First-principles data

ZnNa2GeS4 [No. 82]; r2SCAN+rVV10; net magnetic moment μ 0.00 μ_B/atom
Mn2Ca4O7 [No. 64]; r2SCAN; net magnetic moment μ 0.00 μ_B/atom
CdAg2SiTeS3 [No. 8], Ni-on-Si substitution; the study of a defect (r2SCAN, along one configuration coordinate); FWHM of the defect emission band at 300 K 0.18 eV
IrInO4 [No. 13], (11-1) surface plane; r2SCAN; surface energy per unit area 1.03 J m⁻²
Sc2Fe3Al [P63/mmc], (0001) surface; r2SCAN (remark: on (0001), O next to Al and Sc, H to Fe); r2SCAN energy of H2O fragments coadsorbed on neighboring sites -2.90 eV
CdAl4P4Se [R3m], (11-20) surface; band alignment in G0W0 (on r2SCAN's bands); G₀W₀ ionization energy (IE) of the lowest-energy facet 6.60 eV; depth of the G0W0 conduction band minimum below the vacuum level at the most stable surface 3.94 eV
Ga2BaO4 [No. 4], (001) surface plane; r2SCAN; surface energy per unit area 0.99 J m⁻²
triclinic V2NiO6; a learned potential, on slabs that it relaxed and DFT didn't; mean surface energy γ of the equilibrium morphology (slabs relaxed by ML force field, not by DFT) 0.84 J m⁻²; area fraction of the dominant facet family in the Wulff shape (MLIP-relaxed slabs, no DFT relaxation) 20 %; flatness of the Wulff polyhedron based on surface slabs relaxed only with a machine-learned force field 1.35; elongation of the Wulff polyhedron based on surface slabs relaxed by a machine-learned force field instead of DFT 1.06; Wulff shape sphericity (MLIP-relaxed slabs, no DFT relaxation) 0.93
Zn7Hg24AgSe32 [No. 121]; r2SCAN+rVV10; net magnetic moment μ 0.00 μ_B/atom
Mg4BaGe3 [No. 123]; r2SCAN; density 4.01 g cm⁻³; E_hull (compound itself excluded from the hull) -7 meV atom⁻¹; E_coh 3.05 eV atom⁻¹; D(EF) 0.07 per eV per atom
In2AgSbTe2 [No. 119], neutral vacant In site; r2SCAN+rVV10; change in total supercell magnetisation on introducing a vacancy 0.00 μ_B
Cu2SiS3 [No. 36]; r2SCAN+rVV10; atomic volume 17.2 Å³/atom
SnIBr [No. 62]; HSE06; computed lowest direct bandgap 3.07 eV; computed band gap including spin-orbit coupling 2.90 eV
ThFeAsN [P4/nmm], interstitial Si; r2SCAN; Eb of one added Si atom -2.68 eV; partial atomic volume of a single added Si atom 20.4 Å3; Si-induced change in net cell magnetic moment (one atom added) 0.00 μ_B
Fe4CoGa [P4/mmm]; r2SCAN; density 8.17 g cm⁻³; E_hull (compound itself excluded from the hull) 80 meV atom⁻¹; E_coh 4.45 eV atom⁻¹; D(EF) 0.54 per eV per atom
Ti2ZrPb3O9 [No. 25]; r2SCAN; computed lowest direct bandgap 2.68 eV
Zn3TeSe2 [No. 9], Sb-on-Se substitution; r2SCAN+rVV10, against HSE06's band edges; acceptor energy level EA measured from the top of the valence band 0.80 eV; depth of the defect's deepest level from the nearer band edge 0.80 eV; peak emission energy Eem of the defect 1.20 eV; classical capture barrier 1.35 eV
rhombohedral Sb2Te3 [No. 166]; r2SCAN+rVV10; lowest antisite pair formation energy 0.99 eV
InHg2Br [No. 63], (041) surface plane; r2SCAN+rVV10; surface energy per unit area 0.35 J m⁻²
BiSbTe3 [No. 160], interstitial Ni atom; r2SCAN+rVV10, against HSE06's band edges; donor ionization energy 0.58 eV; depth of the defect's deepest level from the nearer band edge 0.06 eV
Al2InN3 [No. 36], neutral vacant Al site, Al-rich; r2SCAN; formation energy E_f 9.68 eV
Zr2Se [No. 194], (0001) surface plane; r2SCAN+rVV10; electron work function 4.91 eV
SrTl2Te2 [No. 166]; HSE06; computed VBM–CBM gap 1.49 eV
Y2Mo3O12 [Pba2], (001) surface; r2SCAN; surface energy per unit area 0.59 J m⁻²